DFT results

orthorhombic Ir2Rh3Ba2B4 (space group Fmmm, No. 69) by DFT (r2SCAN) → unscreened free-carrier plasma energy ħω_p 3.00 eV, minimum Drude plasma frequency over polarization directions 2.64 eV, position of the lowest plasmon resonance 13.10 eV, solar absorptance of an opaque sample 52 %, visible light transmittance of a 10 nm film 29 %, bandwidth of hyperbolic dispersion 0.00 eV
cubic Co2MnMo (space group Fm-3m, No. 225) by DFT (r2SCAN) → unscreened free-carrier plasma energy ħω_p 3.35 eV, position of the lowest plasmon resonance 15.52 eV, solar absorptance of an opaque sample 41 %, visible light transmittance of a 10 nm film 10 %, mean ε2 over 800–2500 nm (interband only, no Drude term) 28